DFT results

* antiperovskite Sc3InB (Pm-3m): r2SCAN mean Sc Bader volume 12.6 Å^3, mean In Bader volume 42.6 Å^3, mean B Bader volume 22.2 Å^3
* Ba3Au4Sb4 (Immm): r2SCAN+rVV10 mean Ba Bader volume 27.7 Å^3, mean Au Bader volume 28.8 Å^3, mean Sb Bader volume 30.1 Å^3
* La2IrPtZn4 (Amm2): r2SCAN mean La Bader volume 21.9 Å^3, mean Ir Bader volume 24.1 Å^3, mean Pt Bader volume 24.1 Å^3, mean Zn Bader volume 17.0 Å^3
* Sr3LaAl3TaO12 (Cmmm): r2SCAN mean Sr Bader volume 15.1 Å^3, mean La Bader volume 16.8 Å^3, mean Al Bader volume 3.1 Å^3, mean Ta Bader volume 8.5 Å^3, mean O Bader volume 12.4 Å^3
* ScRh4Ge6 (I-42m): r2SCAN mean Sc Bader volume 11.9 Å^3, mean Rh Bader volume 18.2 Å^3, mean Ge Bader volume 17.2 Å^3
* Rh3PdPt4 (I4/mmm): r2SCAN mean Rh Bader volume 13.6 Å^3, mean Pd Bader volume 13.7 Å^3, mean Pt Bader volume 15.8 Å^3
* Na3Sr3SbAs2 (P-62m): r2SCAN+rVV10 mean Na Bader volume 9.9 Å^3, mean Sr Bader volume 22.2 Å^3, mean Sb Bader volume 59.8 Å^3, mean As Bader volume 48.4 Å^3
* K2Ce(PO4)2 (I41/amd): r2SCAN mean K Bader volume 21.4 Å^3, mean Ce Bader volume 14.9 Å^3, mean P Bader volume 2.8 Å^3, mean O Bader volume 16.7 Å^3